{"compound": "diamond cubic elemental silicon", "system": "Nᵢ-Sn_Si, charge 0, spin 1/2, about Cs symmetry, nucleus: Si with 1 N at 1.76 Å, 3 Si at 2.32 to 2.65 Å and 1 Sn at 2.63 Å, 2.65 Å from the atom with the most spin", "method": "r²SCAN on HSE06 geometries", "remark": "sensitive to the k-mesh", "Voronoi spin population of the atom [electrons]": 0.036}
{"compound": "4H-carborundum", "system": "V_C-Ge_Si, 4H polytype, charge +1, spin 1/2, on the hexagonal site of Si and the quasi-cubic site of C, about Cs symmetry, nucleus: Si with 3 C at 1.84 to 1.89 Å, 3.27 Å from the atom with the most spin", "method": "DD-PBE0 on HSE06 geometries", "Voronoi spin population of the atom [electrons]": 0.125}
{"compound": "monoclinic HfO2", "space_group": "P21/c", "system": "interstitial B, charge -2, spin 1/2, about C1 symmetry, nucleus: Hf with 7 O at 2.02 to 2.40 Å and 1 B at 2.66 Å, 2.66 Å from the atom with the most spin", "method": "r²SCAN on HSE06 geometries", "remark": "this charge is never the stable one", "Voronoi spin population of the atom [electrons]": 0.030}